Computed values

compound, symmetry, case, functional, remark, result
"AlN, layered hexagonal, buckling suppressed by constraint, B dopant on 6.25% of cation sites", -, "zero pressure, one Al₄₅B₃N₄₈ SQS", r2SCAN meta-GGA, not checked against measurements, relative energy with respect to the wurtzite phase 272.6 meV per formula unit
amorphous oxide with a metal composition of In:Ga:Zn = 2:2:1, -, "In atom (bonded to 6 O; 3.38 Å from the defect) at interstitial H (charge -1; as a hydroxyl; nearest metals Ga at 2.3 Å, In at 2.6 Å, In at 2.7 Å, Ga at 2.7 Å and In at 2.9 Å)", HSE06 on r2SCAN geometries, "such values missed their lab check, which had only other elements; a learned potential made the glass; the structure isn't a minimum in HSE06; metals trap two of the electrons, and in HSE06 such forms are almost never as stable as charge +1", indium-115 quadrupolar coupling C_Q 155 MHz
germanium-I, -, "silicon on a lattice site, Td-symmetric defect with net charge 0, using measured cell parameters", r2SCAN meta-GGA, -, "average Si–Ge bond length (4 bonds of the defect Si, 64-site supercell, single k-point) 2.408 Å; total magnetic moment (spin contribution) 0 μB"
Sb adatom on free-standing monolayer GaS, -, -, HSE06 hybrid DFT, not checked against measurements, binding energy of the free neutral atom to the sheet (positive if bound) 0.02 eV
the gas-phase dissociative electron attachment e⁻ + SiMe(NMe2)3 → Si(NMe2)3 + CH3⁻, -, -, PBE0-D3(BJ)//ωB97X-D3(BJ), not checked against measurements, thermodynamic energy threshold E_thr at 0 K 3.85 eV
gas-phase dissociation MoCp(OH) → Mo(OH) + Cp, -, -, CCSD(T)//ωB97X-D3(BJ), not checked against measurements; some of this molecule's thresholds have a large triples correction, bond dissociation energy at 0 K 4.26 eV
InGaZnO₄ with an amorphous structure, -, "O atom (bonded to 1 In and 2 Ga; 3.01 Å from the defect) at an O vacancy (charge +2; the missing O was bonded to 3 In and 1 Ga; nearest metals In at 2.2 Å, Ga at 2.2 Å, In at 2.4 Å, In at 2.9 Å and Zn at 3.5 Å)", HSE06 on r2SCAN geometries, such values missed their lab check; a learned potential made the glass, C_Q(¹⁷O) 5.46 MHz
amorphous silicon oxycarbide with 9% C and no H (modelled as Si42C10O64), -, "reaction Si-C + NH3 → Si-NH2 + H-C of one molecule with one Si-C bond, mean over 3 typical bonds", PBE0-D3(BJ) on r2SCAN+rVV10 geometries, "barely checked against measurements; the glass is a bond-switching model; probably about 0.2 eV too low, to judge by coupled cluster on molecules; includes the molecule's move from another atom, where it may react more easily", E_act with respect to the molecule's most favorable state next to the bond 2.57 eV
gaseous Si(SiMe3)F2, -, name: difluoro(trimethylsilyl)silicon, ωB97M-V without VV10//ωB97X-D3(BJ), not checked against measurements, static isotropic electronic polarizability α_iso 14.4 Å3
diamond cubic Si, Fd-3m, Sr on Si's site, HSE06 hybrid DFT, -, "nearest-neighbour distance d_NN of Sr (neighbour: Si), charge +1 2.81 Å; strontium displacement from the lattice site in the +1 charge state 1.17 Å; nearest-neighbour distance d_NN of Sr (neighbour: Si), charge 0 2.82 Å; strontium displacement from the lattice site in the 0 charge state 1.19 Å; nearest-neighbour distance d_NN of Sr (neighbour: Si), charge -1 2.94 Å; strontium displacement from the lattice site in the -1 charge state 1.19 Å"
amorphous In-Ga-Zn oxide (In:Ga:Zn = 2:1:1), -, "O atom (bonded to 1 In, 1 Ga and 1 Zn; 2.95 Å from the defect) at interstitial H (charge -1; as a hydroxyl; nearest metals Zn at 2.5 Å, Zn at 2.6 Å, Ga at 2.7 Å, In at 2.8 Å and Ga at 3.0 Å)", r2SCAN meta-GGA, "such values missed their lab check; a learned potential made the glass; the structure isn't a minimum in HSE06; metals trap two of the electrons, and in HSE06 such forms are almost never as stable as charge +1; includes a lasting rearrangement of the glass", C_Q(¹⁷O) 3.99 MHz; asymmetry parameter η of the electric field gradient tensor 0.44
clean Mo(110) surface, -, "HfCl4 adsorbed on a full inhibitor layer of aniline (bound by aniline → C6H6N* + ½ H2; 2.6 per nm²), A = 1.54 nm² per cell", transition-state theory on r2SCAN+rVV10, not checked against measurements; with estimated vibrations, "E_a(molecular desorption, 250 °C) in the Arrhenius rate law 0.60 eV; log10 of the attempt frequency for molecular desorption in s⁻¹ at 250 °C 17.1; log10 of the molecular desorption rate constant in s⁻¹ at 150 °C 9.9; log10 of the molecular desorption rate constant in s⁻¹ at 250 °C 11.3; log10 of the molecular desorption rate constant in s⁻¹ at 350 °C 12.2"
β-Si₃N₄(0001) terminated with 6.0 NH₂ and 6.0 NH groups per nm², -, "reaction N-H* + ZnEt2 → N-ZnEt* + C2H6 (first ligand exchange), A = 1.50 nm² per surface cell", transition-state theory on r2SCAN+rVV10, this method missed its lab check on barriers, "decadic logarithm of the rate per available site in 1/s, from the gas phase over the barrier, at 1 Torr and 100 °C -6.1; decadic logarithm of the rate per available site in 1/s, from the gas phase over the barrier, at 1 Torr and 200 °C -4.8; decadic logarithm of the rate per available site in 1/s, from the gas phase over the barrier, at 1 Torr and 300 °C -3.9; decadic logarithm of the rate per available site in 1/s, from the gas phase over the barrier, at 1 Torr and 400 °C -3.2; log10 of the surface reaction rate constant in s⁻¹, starting from the adsorbed state, at 100 °C -3.2; log10 of the surface reaction rate constant in s⁻¹, starting from the adsorbed state, at 200 °C 0.2"
the gas-phase dissociative electron attachment e⁻ + InCl2(NiPr2) → InCl(NiPr2)⁻ + Cl, -, -, B2GP-PLYP-D3(BJ)//ωB97X-D3(BJ), not checked against measurements, thermodynamic energy threshold E_thr at 0 K 1.22 eV
amorphous oxide with a metal composition of In:Ga:Zn = 4:2:3, -, "Ga atom (with a share of the trapped electrons; neighbours O at 1.84, 1.90 and 2.01 Å; nearest metal Zn at 2.54 Å; 1.53 Å from the defect) at an O vacancy (charge 0; the missing O was bonded to 1 In, 1 Ga and 1 Zn; nearest metals Ga at 1.5 Å, Zn at 1.6 Å, In at 2.1 Å, In at 3.2 Å and In at 3.4 Å)", LAK on r2SCAN geometries, such values missed their lab check; a learned potential made the glass, ⁷¹Ga quadrupolar coupling constant C_Q -26.9 MHz; asymmetry parameter η of the electric field gradient tensor 0.74
a-SiN:H with 20 at.% H (Si₄₄N₆₂H₂₆ model), -, "reaction Si-N + H2 → Si-H + H-N of one molecule with one Si-N bond, one bond selected for low E_TS, r = 1.88 Å, CN(attacked Si) = 4 N, CN(leaving N) = 3 Si, θ(Si–N–Si) = 119° and 129° relative to the bond", r2SCAN on r2SCAN+rVV10 geometries, "barely checked against measurements; the glass is a bond-switching model; probably about 0.2 eV too low, to judge by coupled cluster on molecules", E_act with respect to the molecule's most favorable state next to the bond 0.98 eV
"(Ca, Ta)-codoped w-GaN with Ca on 25% and Ta on 12.5% of cation sites", -, "zero pressure, one Ga₃₀Ca₁₂Ta₆N₄₈ SQS", r2SCAN+rVV10, -, effective CN of Ga 3.7; average bond length l_av of Ga 1.959 Å; effective CN of Ta 3.9; average bond length l_av of Ta 1.952 Å; effective CN of Ca 4.0; average bond length l_av of Ca 2.270 Å
"reaction of Si(OH)₃-SiH₃ with H₂O₂/HF in water (Si-Si bond oxidation, silicon cluster model)", -, "stepwise oxidation mechanism, with 3 additional explicit waters, etchant as a preformed complex at 1 M", LC-ωPBE-D3(BJ)/SMD//B3LYP-D4, this method missed its lab check, Gibbs free energy barrier at 25 °C (largest rise from the reactants or any preceding minimum) 118.4 kJ/mol; log10 of the Eyring rate constant per bond (s⁻¹) at 25 °C and 1 M preassociated etchant -7.9
gaseous Pt(CO)2(PH3), -, name: dicarbonyl(phosphine)platinum, B2GP-PLYP-D3(BJ)//ωB97X-D3(BJ), not checked against measurements, vertical IE 8.57 eV; AIE 7.80 eV; E(neutral) − E(anion) with both at the neutral equilibrium geometry 0.54 eV; adiabatic electron affinity EA_ad 0.76 eV; vertical detachment energy of the anion 0.84 eV
initially clean Ag(100) after adsorption of 9.0 Cl atoms per nm², -, surface area of 1.33 nm² per cell, r2SCAN+rVV10, "a rebuilt layer, which a real surface needn't reach; this method missed its lab check on level shifts", "work function 5.89 eV; modification-induced work function change, ΔΦ 1.62 eV"
Cu₂O(100) with 5.6×10¹⁴ cm⁻² bridging OH (copper native oxide model), -, "reaction OH* + aniline → NHPh* + H2O, 1.43 nm² supercell, gas pressure 10 Pa", transition-state theory on rev-vdW-DF2//r2SCAN+rVV10, this method missed its lab check on sticking probabilities, "Arrhenius E_a of the reaction from the adsorbed state at 250 °C 0.54 eV; log10(k/s⁻¹) from the adsorbed state at 250 °C 7.1; decadic logarithm of the reverse reaction rate constant, k in s⁻¹, at 250 °C 6.8; base-10 logarithm of the reactive sticking coefficient, 250 °C -4.0"
amorphous In-Ga oxide (In:Ga = 1:2), -, "O atom (bonded to 1 In and 2 Ga; 3.36 Å from the defect) (the lower in shift of 2 such) at an O vacancy (charge 0; the missing O was bonded to 1 In and 2 Ga; nearest metals Ga at 1.6 Å, Ga at 1.7 Å, In at 2.2 Å, In at 3.3 Å and Ga at 3.5 Å)", r2SCAN meta-GGA, not checked against measurements; a learned potential made the glass; with the core hole its sign may differ, initial-state O 1s binding energy relative to the average for oxygen in the defect-free film -0.60 eV; initial-state O 1s core-level binding energy shift relative to the same atom in the defect-free structure -0.07 eV
hydroxylated (0001) surface of α-Al₂O₃ at a bridging OH coverage of 15.3 nm⁻², -, "band of the bend of OH bonded to two Al (one mode per cell) at the reacting site before the step O-HfCl3* + H2O → O-HfCl2(OH)* + HCl (earlier: HfCl4 binds at O-H and loses Cl as HCl), in-plane cell area of 1.4 nm²", r2SCAN+rVV10, such values missed their lab check in r2SCAN+rVV10, harmonic wavenumber 938 cm^-1
"HfO₂ in the polar orthorhombic Pca2_1 structure with La replacing 12.5% and Ge replacing 6.25% of the cations, charge-balanced by vacancies on 3.12% of the O sites", -, "zero pressure, one Hf₂₆La₄Ge₂O₆₂ SQS", r2SCAN+rVV10, the polar phase is strongly distorted, effective CN of O 2.9; average bond length l_av of O 2.098 Å
ligand-exchange pathway from TiBr₄ + SiH₂I₂ to TiBr₃I + SiH₂BrI in the gas phase, -, -, ωB97M-V//ωB97X-D3(BJ), -, Eckart tunneling coefficient of the highest-lying transition state at 100 °C 1; Eckart tunneling coefficient of the highest-lying transition state at 200 °C 1; Eckart tunneling coefficient of the highest-lying transition state at 300 °C 1; Eckart tunneling coefficient of the highest-lying transition state at 400 °C 1
"Al(CH₃CH(CH₂)CH₃)2Cl adsorbed on a (110)-oriented, aluminum-terminated Al₃Ti substrate", -, -, detailed balance with unit sticking on r2SCAN+rVV10//rev-vdW-DF2, "the same calculation in rev-vdW-DF2 missed its lab check on binding energies; some starts fell apart, so it may be short-lived", log10 of the desorption rate constant in s⁻¹ at 200 °C 2.5; log10 of the desorption rate constant in s⁻¹ at 300 °C 5.3; log10 of the desorption rate constant in s⁻¹ at 400 °C 7.3
Ti₅Si₃ (pentatitanium trisilicide), "P6₃/mcm, no. 193", ruthenium interstitial migration, r2SCAN meta-GGA, not checked against measurements, diffusion barrier along [001] 0.45 eV; migration barrier in all three dimensions 3.16 eV; E_sol of Ru at the highest saddle point (μ_Ru = E_bulk) 1.54 eV
"(Ga, Gd)-codoped w-AlN with Ga on 12.5% and Gd on 12.5% of cation sites", -, "unstressed single-domain crystal, disorder represented by a single Al₃₆Ga₆Gd₆N₄₈ quasirandom cell", DFT (PBEsol), not checked against measurements, C11 302 GPa; C12 130 GPa; C13 114 GPa; C33 290 GPa; C44 85 GPa
reaction CCHC* → CHC* + C* on Ru(0001) precovered with 3.9 CO per nm², -, in-plane cell area 1.02 nm², rev-vdW-DF2, this method missed its lab check on clean surfaces' barriers, "reaction barrier measured from the adsorbed reactant 1.04 eV; reverse E_a relative to isolated adsorbed products 1.20 eV; E_TS(covered) − E_TS(clean), both relative to the gas phase 0.16 eV"
Al–ligand bond cleavage in Al(N(CH₃)₂)(C₂H₅)* yielding Al(C₂H₅)* + N(CH₃)₂* on the Al-terminated γ-TiAl (110) facet, -, -, rev-vdW-DF2, this method puts whole depositions too far uphill, reaction energy at infinite separation of the adsorbed species 0.20 eV
"otherwise clean Si(001)-2×1, with one C atom in the nearest like top site that isn't bonded to the site", -, "reaction GeH3* → GeH2* + H* (decomposition of an adsorbed fragment; the group's H moves to a surface Si atom that is three or more bonds from its site, and its Ge atom bonds to a surface Si atom that is bonded to its site) at the two atoms of one dimer (Si-GeH3 and Si-H), 2.36 nm² cell", transition-state theory on rev-vdW-DF2//r2SCAN+rVV10, r2SCAN+rVV10 missed its lab check on barriers; a bare dimer is flat rather than buckled in some state; a higher saddle may lie on the way; a spin crossing wasn't calculated; a structure isn't fully relaxed, "log₁₀ of the first-order rate constant for barrier crossing at 400 °C, in s⁻¹ 5.9; log₁₀ of the first-order rate constant for barrier crossing at 600 °C, in s⁻¹ 7.4; log₁₀ of the first-order rate constant for barrier crossing at 800 °C, in s⁻¹ 8.3; log₁₀ of the first-order rate constant for barrier crossing at 1000 °C, in s⁻¹ 8.9"
amorphous Ga-Zn-O with Ga:Zn = 2:1, -, "Zn atom (bonded to 4 O; 2.63 Å from the defect) at interstitial H (charge -1; as a hydroxyl; nearest metals Ga at 2.5 Å, Ga at 2.5 Å, Zn at 2.6 Å, Zn at 2.7 Å and Ga at 3.1 Å)", r2SCAN meta-GGA, "not checked against measurements; a learned potential made the glass; metals trap two of the electrons, and in HSE06 such forms are almost never as stable as charge +1; includes a lasting rearrangement of the glass; without the cell's charged background, about 0.2 eV higher per unit of positive charge; with the core hole its sign may differ", initial-state Zn 1s binding energy relative to the average for zinc in the defect-free film -0.35 eV; initial-state Zn 1s core-level binding energy shift relative to the same atom in the defect-free structure -0.12 eV